Computed values

MgHg3S2Se2 in R3m (-1% biaxial strain in the (0001) plane) was studied in DFT (LDA), where its volume equals 25.3 Å³/atom.